Calculated properties

An ordered monolayer of the thiol C12H26S (R-SH → RS* + ½ H2, R = dodecyl) on pristine Ta(110) (Γ = 5.21 molecules nm⁻², 2/cell) was studied in rev-vdW-DF2 (remark: this kind of calculation missed its lab check), where its monolayer thickness (from the uncoated surface's top atom to the molecules', not counting H) equals 15.9 Å.
Within r2SCAN meta-GGA, a Ga atom (neighbours O at 1.80, 1.85 and 1.86 Å; H at 1.63 Å; nearest metal Ga at 3.07 Å; 1.63 Å from the defect) at an O vacancy holding one H (charge 0; as H on metal; the missing O was bonded to 1 In and 2 Ga; nearest metals Ga at 1.9 Å, In at 1.9 Å, Ga at 2.1 Å, Ga at 3.1 Å and Ga at 3.6 Å) in non-crystalline In–Ga–Zn oxide with [In]:[Ga]:[Zn] = 2:3:1 (remark: a learned potential made the glass; this form is never the stable one in HSE06) is found to have a net s spin on the atom (in its PAW sphere) of 0.035 electrons, a net p spin on the atom (in its PAW sphere) of 0.047 electrons and a net d spin on the atom (in its PAW sphere) of 0.008 electrons.
An O atom (neighbours Ga at 1.84 Å (which has 4 O), Ga at 2.05 Å (5 O), Zn at 2.07 Å (5 O), In at 2.30 Å (4 O); 2.94 Å from the defect) at interstitial H (charge -1; as H on metal; nearest metals In at 1.7 Å, Ga at 2.9 Å, In at 3.0 Å, In at 3.4 Å and In at 3.4 Å) in amorphous In-Ga-Zn oxide (In:Ga:Zn = 3:1:2) was studied in LAK ΔSCF on r²SCAN geometries (remark: not checked against measurements; a learned potential made the glass; usually not the lowest form at this charge; without the cell's charged background, about 0.2 eV higher per unit of positive charge), where its core-level O 1s binding-energy shift (relative to its element's mean in the defect-free film) equals 0.15 eV.
Within LAK + Landauer transport, the fcc Rh(111)/Os₂Al₃-type Ru₂Al₃(110) interface (bottom layer named first, 15:3 surface-cell coincidence, residual strain ≤ 1.5%, close-packed rows at 25° to those of the preceding crystal) (remark: the same calculation in r2SCAN missed its lab check on sharp joins of pure metals; an idealized interface) is found to have a specific resistance of 2.03 fΩ m², a mean electron reflection probability (incident from the lower Rh) of 86.1 %, a mean electron reflection probability (incident from the upper Ru2Al3) of 39.8 % and a Landauer conductance per area of 0.3098 ×10¹⁵ S/m².
An In atom (bonded to 6 O; 3.95 Å from the defect) at an O vacancy holding two H (charge +2; as one H on metal and a hydroxyl; the missing O was bonded to 2 Ga and 1 Zn; nearest metals Ga at 1.8 Å, Ga at 1.9 Å, Zn at 2.1 Å, Ga at 2.5 Å and Ga at 3.7 Å) in non-crystalline In–Ga–Zn oxide with [In]:[Ga]:[Zn] = 2:1:1 was studied in r2SCAN meta-GGA (remark: such values missed their lab check, which had only other elements; a learned potential made the glass; the sign means little, as η is near 1), where its quadrupole coupling C_Q of ¹¹⁵In equals 183 MHz and its field-gradient asymmetry η equals 0.99.
Within r2SCAN meta-GGA, an O atom (bonded to 1 In, 1 Ga and 1 Zn; 3.21 Å from the defect) at an O vacancy holding one H (charge +1; as H on metal; the missing O was bonded to 2 Ga and 1 Zn; nearest metals Ga at 1.8 Å, Zn at 2.0 Å, Ga at 2.8 Å, Zn at 3.2 Å and In at 3.3 Å) in InGaZnO₄ in the amorphous state (remark: such values missed their lab check; a learned potential made the glass) is found to have a quadrupole coupling C_Q of ¹⁷O of 3.81 MHz and a field-gradient asymmetry η of 0.51.
the reaction Ru(CH2CHCHCH2)(PhEt)* + O* → Ru(cyclo[C(CHCH3)CHCHCHCHCH])(CH2CHCHCH2)* + OH* on Ru(10-11) (PhEt: ethylbenzene) was studied in rev-vdW-DF2 (remark: the barrier may be far too high, as the path may not begin at the reactant's lowest pose), where its C-H distance in the transition state (breaking bond) equals 1.41 Å, its H-O distance in the transition state (forming bond) equals 1.20 Å, its magnitude of the transition state's imaginary frequency (rigid slab) equals 1338 cm-1, its net Bader charge on the adsorbate in the transition state equals -1.42 e and its zero-point correction to the forward barrier equals -0.19 eV.
Within r²SCAN+rVV10, the reaction N-H* + HfCp(NMe2)3 → N-Hf(C5H5)(NMe2)2* + HNMe2 (HfCp(NMe2)3 = (cyclopentadienyl)tris(dimethylamido)hafnium) at a full inhibitor layer of methanesulfonic acid (bound by MeSO3H + NH2* → CH3SO3* + NH3; 3.4 per nm²), less one molecule per cell, on amorphous Si₃N₄ surface with 4.3 NH₂ nm⁻² and 4.3 NH nm⁻² (A = 1.16 nm² per cell) (remark: not checked against measurements; a spectator ligand has slipped on or left its metal; its edge-sharing tetrahedra may be unusually reactive; one patch of a glass that a learned potential made; the slab has a lower form) is found to have a reaction energy (from the separated reactants to the adsorbed products) of 0.91 eV.
Within HSE06-D3//r²SCAN+rVV10, atomic S adsorbed on fluorinated monoclinic HfO2(-111), with 18.3 F per nm² (surface concentration 0.76E14 cm-2) (remark: not checked against measurements; the surface is metastable, as it has a lower form; a bond of the surface opens) is found to have an adsorption energy (negative if bound) of -1.33 eV.
an isolated neutral Cu–Lu atom pair (μ < 0 if Lu is δ−, lowest-energy electronic solution found) was studied in scalar-relativistic r²SCAN, where its dipole moment (0.35 Å apart) equals -0.73 D, its dipole moment (0.4 Å apart) equals 1.11 D, its dipole moment (0.45 Å apart) equals 1.81 D, its dipole moment (0.5 Å apart) equals 1.32 D, its dipole moment (0.6 Å apart) equals 3.09 D and its dipole moment (0.7 Å apart) equals 4.47 D.
Within PBE0-D3(BJ)//ωB97X-D3(BJ), the gas-phase dissociative ionization e⁻ + Zn(OiPr)2 → Zn(OiPr) + OiPr⁺ (rearranged) + 2 e⁻ (remark: not checked against measurements) is found to have a thermochemical threshold energy at 0 K of 9.12 eV.
Within LAK + Boltzmann transport with a constant relaxation time, Rb (Im-3m) (r2SCAN structure) (remark: the same calculation in r2SCAN missed its lab check on Hall coefficients for a constant mean free path) is found to have an ordinary weak-field Hall coefficient at 295 K (negative if electron-like) of -5.91 ×10⁻¹⁰ m³/C.
Within r²SCAN + Boltzmann transport with a constant mean free path, NbS (P-6m2) (DFT-r2SCAN optimised crystal structure) (remark: this method missed its lab check) is found to have an apparent carrier density from the size of the mean Hall coefficient at 295 K of 6.58 ×10²² cm⁻³ and a Hall mobility at 295 K per nm of mean free path of 1.15 cm²/(V s).
Within optB88-vdW//r²SCAN+rVV10, HfCl4 adsorbed on a full inhibitor layer of ethanethiol (bound by EtSH → C2H5S* + ½ H2; 6.1 per nm²), less one molecule per cell, on bare Cu(111) surface (A = 1.48 nm² per cell) (remark: not checked against measurements; the inhibitors move aside, over an unknown barrier) is found to have a molecular adsorption energy (negative if bound) of -1.10 eV.
Within r²SCAN+rVV10, an isolated slab of 6 cation layers cleaved from bulk rutile SnO₂ (P42/mnm) along the (101) plane (without adsorbed species) (remark: not checked against measurements) is found to have a mean cation Bader charge in cation layer 1 (counted from the surface, mean of both faces) of 2.47 e, a mean cation Bader charge in cation layer 2 (counted from the surface, mean of both faces) of 2.60 e and a mean cation Bader charge in cation layer 3 (counted from the surface, mean of both faces) of 2.60 e.
La impurity replacing Hf at the 180° DW on (100) in the polar o-phase (Pca2_1) of HfO₂ (unflipped tetragonal distortion, zero polar-layer shift across the wall, q = -1, defect at x = 0.5, y = 0, z = 0.5 of the nonpolar parent cell, areal density 1/(51 Å²) on the wall, wall migration with oxygen remaining in the same tetrahedral hole) was studied in PBEsol on r²SCAN+rVV10 geometries (remark: not checked against measurements; depends on the cell's width), where its barrier for the same area of wall without the defect equals 0.321 eV.